Simulation summary

Within GGA-PBEsol, Fe3Al [I4/mmm] (-3% biaxial strain in the (001) plane) is found to have an electronic density of states near the Fermi level (within about 0.2 eV) of 0.970 states/eV per atom, a spin polarization near the Fermi level of -44.06 %, a max. atomic spin moment ms of 2.276 μ_B, an energy difference ΔE with respect to the unstrained lattice of 5.222 meV atom⁻¹ and a mean in-plane stress σ∥ (positive = tensile) of -1.672 GPa. When unstrained Fe3Al (Fm-3m) is measured, the ordered moment is 2.14 μB (for Fe, Fe I site).

Within HSE06, Cr2PdS6 [P-31m, No. 162] (under 2 GPa) is found to have an electronic density of states near the Fermi level (within about 0.2 eV) of 0.264 states/eV per atom, a spin polarization near the Fermi level of 48.59 % and a max. atomic spin moment ms of 2.789 μ_B.

Within GGA-PBEsol, ZrAl6 [Fm-3m, No. 225] (remark: doubtful) is found to have an electronic density of states near the Fermi level (within about 0.2 eV) of 0.472 states/eV per atom.

MgZr4N5 [Immm, No. 71] (under biaxial strain of +3% in the (001) plane) was studied in HSE06, where its electronic density of states near the Fermi level (within about 0.2 eV) equals 0.217 states/eV per atom, its energy difference ΔE with respect to the unstrained lattice equals 33.80 meV atom⁻¹ and its mean in-plane stress σ∥ (positive = tensile) equals 14.80 GPa.

Within BLYP, BaAl2SnO6 [P4/mmm, No. 123] is found to have an electronic density of states near the Fermi level (within about 0.2 eV) of 0.242 states/eV per atom.

Within WC, ZrMnPt2 [P4/mmm] is found to have an electronic density of states near the Fermi level (within about 0.2 eV) of 0.577 states/eV per atom, a Fermi velocity averaged over the Fermi surface of 3.951 10⁵ m/s, a spin polarization near the Fermi level of -79.26 %, a max. atomic spin moment ms of 2.862 μ_B and an orbital moment m_orb of the most strongly magnetic element of 0.041 μ_B.

Y5Se4S [I4/mmm, No. 139] (in the unit cell of La5Se4S) was studied in r²SCAN, where its electronic density of states near the Fermi level (within about 0.2 eV) equals 0.577 states/eV per atom.

MgWCo4Ga2 [P4/mmm, No. 123] was studied in MS0, where its electronic density of states near the Fermi level (within about 0.2 eV) equals 0.547 states/eV per atom, its spin polarization near the Fermi level equals -17.48 % and its max. atomic spin moment ms equals 0.972 μ_B.